Calculated properties

Q: What does DFT-PBEsol give for AuAlS2 (R-3m)?
A: The lowest zone-center optical phonon frequency (negative if imaginary) is 88.24 1/cm.

Task: estimate the AM05 result for HfSi (C2/c).
Answer: density of states N(E) averaged over approximately EF ± 0.4 eV 0.309 states/eV per atom